Simulation summary

crystal; space group; system; method; remark; ³⁵Cl principal hyperfine coupling constant of smallest magnitude [MHz]; ³⁵Cl principal hyperfine coupling constant of intermediate magnitude [MHz]; largest-magnitude principal component of A(³⁵Cl) [MHz]
monoclinic ZrO2; P21/c; Al on Zr's site next to Cl on O's site, charge -1, spin 1/2, on the O site with 3 Zr at a mean 2.09 Å, about C1 symmetry, nucleus: Cl with 1 Al at 2.33 Å and 2 Zr at 2.52 to 2.53 Å, part of the defect, 2.52 Å from the atom with the most spin; DFT-HSE06; "the isotropic part lacks core polarization; in a test radical the isotropic part was over 25% off the all-electron value"; 0.69; -0.83; -1.27